With r2SCAN+rVV10, we obtain for RhPoBr (space group C2/m) a density ρ of 8.39 g/cm^3, an energy relative to the most stable decomposition products of -37 meV atom⁻¹ and an E_coh of 3.67 eV atom⁻¹.
With r2SCAN+rVV10, we obtain for BaPb3SnS5 (space group R3m) a density ρ of 6.36 g/cm^3, an energy relative to the most stable decomposition products of 61 meV atom⁻¹ and an E_coh of 3.99 eV atom⁻¹.
With r2SCAN+rVV10, we obtain for tetragonal CrCsH₃ (space group I4/mcm) a density ρ of 3.92 g/cm^3, an energy relative to the most stable decomposition products of 141 meV atom⁻¹ and an E_coh of 2.38 eV atom⁻¹.
With r2SCAN+rVV10, we obtain for tetragonal AgReO₄ (silver perrhenate) (space group I4₁/a) a density ρ of 7.36 g/cm^3, an energy relative to the most stable decomposition products of -151 meV atom⁻¹ and an E_coh of 5.19 eV atom⁻¹. As measured, AgReO4 (I41/a) has a density of 7.05 g/cm³ (298 K).
Calculations on NaCu2NbS4 (space group P-42m) with r2SCAN+rVV10 yield a density ρ of 3.04 g/cm^3, an energy relative to the most stable decomposition products of 37 meV atom⁻¹ and an E_coh of 4.42 eV atom⁻¹.
Calculations on chalcopyrite zinc tin arsenide with r2SCAN+rVV10 yield a density ρ of 5.55 g/cm^3, an energy relative to the most stable decomposition products of -98 meV atom⁻¹ and an E_coh of 3.07 eV atom⁻¹. Experimentally, ZnSnAs2 (I-42d) has a density of 5.53 g/cm³ (298 K, pycnometry).
With r2SCAN, we obtain for cubic Rh₃Sb (space group Pm-3m) a density ρ of 11.81 g/cm^3, an energy relative to the most stable decomposition products of 9 meV atom⁻¹, an E_coh of 4.99 eV atom⁻¹ and a DOS(EF) of 0.38 per eV per atom.
Calculations on Rb2SiAs2 (space group Ibam) with r2SCAN+rVV10 yield a density ρ of 3.66 g/cm^3, an energy relative to the most stable decomposition products of -94 meV atom⁻¹ and an E_coh of 3.10 eV atom⁻¹.
Calculations on orthorhombic GaCa (space group Cmcm) with r2SCAN yield a density ρ of 3.54 g/cm^3, an energy relative to the most stable decomposition products of -4 meV atom⁻¹, an E_coh of 3.00 eV atom⁻¹ and a DOS(EF) of 0.44 per eV per atom.
Calculations on monoclinic TiKF₅ (space group C2/m) with r2SCAN yield a density ρ of 2.90 g/cm^3 and an E_coh of 4.97 eV atom⁻¹.
Calculations on hexagonal GeNb₃S₆ (space group P6₃/mcm) with r2SCAN+rVV10 yield a density ρ of 4.63 g/cm^3, an energy relative to the most stable decomposition products of -12 meV atom⁻¹, an E_coh of 5.42 eV atom⁻¹ and a DOS(EF) of 0.29 per eV per atom. As measured, GeNb3S6 (2H-NbS2 superstructure, hexagonal) has a density of 4.64 g/cm³ (calculated from lattice parameters, X-ray).
Calculations on CsLuCdTe3 (space group Cmcm) with r2SCAN+rVV10 yield a density ρ of 6.13 g/cm^3, an energy relative to the most stable decomposition products of -14 meV atom⁻¹ and an E_coh of 3.59 eV atom⁻¹. In the lab, CsLuCdTe3 (Cmcm) shows a density of 6.106 g/cm³ (orthorhombic, calculated from X-ray cell).
With PBEsol, we obtain for orthorhombic CoVB (space group Pnma) a density ρ of 7.24 g/cm^3 and a DOS(EF) of 0.93 per eV per atom.
Calculations on hexagonal AuLi₁₀N₃ (space group P-6m2) with r2SCAN+rVV10 yield a density ρ of 2.92 g/cm^3, an energy relative to the most stable decomposition products of 17 meV atom⁻¹ and an E_coh of 2.91 eV atom⁻¹.
Calculations on orthorhombic AuRb₂Sb (space group Cmcm) with r2SCAN+rVV10 yield a density ρ of 5.56 g/cm^3, an energy relative to the most stable decomposition products of -36 meV atom⁻¹ and an E_coh of 2.64 eV atom⁻¹.
Calculations on hexagonal Sn₄InBa (space group P6/mmm) with r2SCAN yield a density ρ of 6.59 g/cm^3, an energy relative to the most stable decomposition products of 73 meV atom⁻¹, an E_coh of 3.21 eV atom⁻¹ and a DOS(EF) of 0.44 per eV per atom.
Calculations on orthorhombic Cs₂P₂Se₆ (space group Immm) with r2SCAN+rVV10 yield a density ρ of 4.13 g/cm^3, an energy relative to the most stable decomposition products of -5 meV atom⁻¹ and an E_coh of 3.16 eV atom⁻¹.
Calculations on BaAu2P4 (space group Fddd) with r2SCAN+rVV10 yield a density ρ of 6.63 g/cm^3, an energy relative to the most stable decomposition products of 38 meV atom⁻¹ and an E_coh of 3.96 eV atom⁻¹.
Calculations on Cs5Au2Cl3 (space group P2/m) with r2SCAN+rVV10 yield a density ρ of 5.49 g/cm^3, an energy relative to the most stable decomposition products of 10 meV atom⁻¹ and an E_coh of 3.07 eV atom⁻¹.
With r2SCAN, we obtain for tetragonal WO₃ (tungstic oxide) (space group I4₁md) a density ρ of 5.62 g/cm^3, an energy relative to the most stable decomposition products of 36 meV atom⁻¹ and an E_coh of 6.40 eV atom⁻¹. As measured, WO3 (P21/c) has a density of 7.16 g/cm³ and a cohesive energy of 2439.8 kJ/mol (atomisation enthalpy at 298 K).
Calculations on tetragonal NbTiScO₆ (space group P4₂nm) with r2SCAN yield a density ρ of 4.58 g/cm^3, an energy relative to the most stable decomposition products of 35 meV atom⁻¹ and an E_coh of 6.89 eV atom⁻¹.
Calculations on monoclinic RbGeCl₂F (space group Cm) with r2SCAN+rVV10 yield a density ρ of 2.99 g/cm^3, an energy relative to the most stable decomposition products of 77 meV atom⁻¹ and an E_coh of 3.56 eV atom⁻¹.
Calculations on tetragonal MgSO₄ (magnesium sulphate) (space group I4₁/amd) with r2SCAN yield a density ρ of 3.27 g/cm^3, an energy relative to the most stable decomposition products of 73 meV atom⁻¹ and an E_coh of 4.72 eV atom⁻¹. Measurements on MgSO4 (phase not stated) find a density of 2.96 g/cm³ and a cohesive energy of 2708.1 kJ/mol (enthalpy of atomisation at 298 K).
With r2SCAN+rVV10, we obtain for KAlF4 (space group Cmcm) a density ρ of 2.93 g/cm^3, an energy relative to the most stable decomposition products of -16 meV atom⁻¹ and an E_coh of 5.06 eV atom⁻¹.
With rVV10, we obtain for monoclinic NbSe₂Br₂ (space group C2/m) a density ρ of 5.16 g/cm^3.
Calculations on InGaSe2 (space group P63mc) with r2SCAN+rVV10 yield a density ρ of 5.30 g/cm^3, an energy relative to the most stable decomposition products of 29 meV atom⁻¹ and an E_coh of 3.41 eV atom⁻¹.
Calculations on rhombohedral AlLiK₂H₃F₃ (space group R3m) with r2SCAN+rVV10 yield a density ρ of 2.43 g/cm^3, an energy relative to the most stable decomposition products of 12 meV atom⁻¹ and an E_coh of 3.64 eV atom⁻¹.
Calculations on orthorhombic PtCuPS₂ (space group Cmc2₁) with r2SCAN yield a density ρ of 7.08 g/cm^3, an energy relative to the most stable decomposition products of -46 meV atom⁻¹ and an E_coh of 4.32 eV atom⁻¹.
Calculations on orthorhombic TlAg₂Ca (space group Pmma) with r2SCAN yield a density ρ of 8.11 g/cm^3, an energy relative to the most stable decomposition products of 15 meV atom⁻¹, an E_coh of 2.73 eV atom⁻¹ and a DOS(EF) of 0.39 per eV per atom.
Calculations on tetragonal Co₂YSi₂ (space group I4/mmm) with r2SCAN yield a density ρ of 6.05 g/cm^3, an energy relative to the most stable decomposition products of -96 meV atom⁻¹, an E_coh of 5.34 eV atom⁻¹ and a DOS(EF) of 0.42 per eV per atom.
Calculations on Ag2CO3 (space group P21/m) with r2SCAN+D4 yield a density ρ of 6.25 g/cm^3 and an energy relative to the most stable decomposition products of -87 meV atom⁻¹. As measured, it has a density of 6.077 g/cm³ (given as specific gravity).
Calculations on hexagonal Mg₂Y₃Sr (space group P6/mmm) with PBEsol yield a density ρ of 3.26 g/cm^3 and a DOS(EF) of 1.52 per eV per atom.